When the reaction [C3H3N2]* + Ru(tmm)(CO)3 → [C3H3N2]Ru(tmm)(CO)2* + CO (Ru(tmm)(CO)3 = tricarbonyl(trimethylenemethane)ruthenium) at a full inhibitor layer of imidazole (bound by imidazole → C3H3N2* + ½ H2; 4.4 per nm²) on bare Ru(0001) surface (1.57 nm² surface unit cell) is calculated with rev-vdW-DF2//r2SCAN+rVV10 (remark: not checked against measurements; the separated products may be too high), the ΔE_rxn (separated reactants → separated products) is 0.47 eV.
We ran transition-state theory on optB88-vdW//r2SCAN+rVV10 on the reaction [C2H6N]* + RuCpEt(CO)2 → [C2H6N]Ru(C5H5)Et(CO)* + CO (RuCpEt(CO)2 = dicarbonyl(cyclopentadienyl)(ethyl)ruthenium) at a full inhibitor layer of bis(dimethylamino)dimethylsilane (bound by SiMe2(NMe2)2 → SiC4H12N* + C2H6N*; 1.1 per nm²) on pristine TiN(100) (1.78 nm² supercell, gas pressure 10 Pa) (remark: not checked against measurements; an unconfirmed saddle; its electronic state is in doubt; with estimated vibrations) and found that its log10 of the forward rate constant from the adsorbed state (s⁻¹) at 250 °C is -11.0.
We ran RPBE//r2SCAN+rVV10 on the reaction HfCp(NMe2)3 → Hf(NMe2)3* + C5H5* (HfCp(NMe2)3 = (cyclopentadienyl)tris(dimethylamido)hafnium) on bare WC(0001), ending in W (0.88 nm² cell) (remark: r2SCAN+rVV10 missed its lab check on barriers; a higher saddle may lie on the way; crowded by its periodic images) and found that its reaction barrier from the adsorbed state is 1.65 eV and its saddle-point energy relative to the isolated reactants is 2.04 eV.
When the reaction O-H* + Ru(PhEt)(Et-chd) → O-Ru(PhEt)(Et-chd·H)* (Ru(PhEt)(Et-chd) = (1-ethyl-1,4-cyclohexadiene)(ethylbenzene)ruthenium) on (101) surface of α-cristobalite SiO₂ with 4.9 single Si-OH groups per nm² (1.63 nm² surface unit cell) is calculated with rev-vdW-DF2//r2SCAN+rVV10 (remark: r2SCAN+rVV10 missed its lab check on barriers; a lower path may exist), the reaction barrier from the adsorbed state is 0.96 eV and the saddle-point energy relative to the isolated reactants is 0.12 eV.
We ran HSE06-D3(BJ)//r2SCAN+rVV10 on the reaction MoF6 → MoF5(Cl)* + F* (in which the surface's Si-Cl bond parts, with what it took from the surface in brackets) on β-Si3N4(0001) with 6.0 Cl and 6.0 NH per nm² (1.50 nm² cell) (remark: not checked against measurements; a product has no bond to the surface, and might desorb) and found that its energy change of reaction from isolated reactants to adsorbed products is -0.67 eV.
We ran transition-state theory on rev-vdW-DF2//r2SCAN+rVV10 on the reaction [CH3S]* + Ru(tmm)(CO)3 → [CH3S]Ru(tmm)(CO)2* + CO (Ru(tmm)(CO)3 = tricarbonyl(trimethylenemethane)ruthenium) at a full inhibitor layer of methanethiol (bound by MeSH → CH3S* + ½ H2; 6.1 per nm²), less one molecule per cell, on bare Cu(111) surface (1.48 nm² supercell, gas pressure 10 Pa) (remark: not checked against measurements; an unconfirmed saddle; the separated products may be too high; with estimated vibrations) and found that its log10 of the net rate per site in s⁻¹ at 150 °C, ignoring competing reactions is -14.6, its log10 of the net rate per site in s⁻¹ at 250 °C, ignoring competing reactions is -12.0 and its log10 of the net rate per site in s⁻¹ at 350 °C, ignoring competing reactions is -10.3.
When the reaction [C8H17O3P]* + HfCl4 → Cl* + [C8H17O3P]HfCl3* at a full inhibitor layer of octylphosphonic acid (bound by OctPO3H2 + OH* → PC8H17O3* + H* + H2O; 5.0 per nm²) on amorphous HfO2 with 6.7 OH per nm² (1.19 nm² cell, gas at 10 Pa) is calculated with transition-state theory on HSE06-D3(BJ)//r2SCAN+rVV10 (remark: not checked against measurements; one patch of a glass that a learned potential made; the reference layer relaxed to a lower form; the top may be a constrained point on the way into the layer; with estimated vibrations), the Arrhenius activation energy of the reaction from the adsorbed state at 250 °C is 1.65 eV, the log10 of the forward rate constant from the adsorbed state (s⁻¹) at 250 °C is -4.5, the log10 of the back-reaction rate constant in s⁻¹ at 250 °C is 4.9 and the base-10 logarithm of the per-site forward rate in s⁻¹ at 250 °C, assuming no reverse reaction is -13.9.
We ran transition-state theory on optB88-vdW//r2SCAN+rVV10 on HfCl4 adsorbed on a full inhibitor layer of benzenethiol (bound by PhSH → C6H5S* + ½ H2; 2.0 per nm²), less one molecule per cell, on bare W(110) (1.48 nm² cell) (remark: not checked against measurements; with estimated vibrations) and found that its k_B T² d ln k_des/dT for molecular desorption at 250 °C is 2.78 eV, its log10 k_des (k_des in s⁻¹) for desorption of the intact molecule at 150 °C is -14.8, its log10 k_des (k_des in s⁻¹) for desorption of the intact molecule at 250 °C is -8.4 and its log10 k_des (k_des in s⁻¹) for desorption of the intact molecule at 350 °C is -4.1.
We ran r2SCAN+rVV10 on the reaction Mo(CO)6 → Mo(CO)5* + CO* at a full inhibitor layer of iodoethane (bound by EtI → C2H5* + I*; 2.6 per nm²), less one molecule per cell, on bare Mo(110) surface (1.54 nm² surface unit cell) (remark: not checked against measurements; other bonds change too; the inhibitors move aside, over an unknown barrier) and found that its energy change of reaction from isolated reactants to adsorbed products is -3.85 eV.
When the reaction Ru(C5H5)Et(CO)* + H2 → Ru(C5H5)Et(CO)(H2) (which leaves the surface, with the co-reactant's H-H bond parted) on AlN(0001), with NH2 on three in four of the top Al atoms and NH3 on the rest, carrying the product of RuCpEt(CO)2 → Ru(C5H5)Et(CO)* + CO (1.00 nm² supercell, gas pressure 10 Pa) is calculated with transition-state theory on optB88-vdW//r2SCAN+rVV10 (remark: not checked against measurements; the polar slab has an unscreened field; the precursor's own reaction is doubtful), the log10 of the net rate per site in s⁻¹ at 150 °C, ignoring competing reactions is -2.2, the log10 of the net rate per site in s⁻¹ at 250 °C, ignoring competing reactions is -0.8, the log10 of the net rate per site in s⁻¹ at 350 °C, ignoring competing reactions is 0.2 and the log10 of the net rate per site in s⁻¹ at 450 °C, ignoring competing reactions is 0.9.
We ran ωB97M-V//r2SCAN+rVV10 on methoxo(methyl)bis(methylcyclopentadienyl)hafnium adsorbed on a-Al₂O₃ with 7.2 F/nm² (2.22 nm² surface unit cell) (remark: not checked against measurements; one patch of a glass that a learned potential made; the slab has a lower form) and found that its non-dissociative adsorption energy (negative if bound) is -2.38 eV.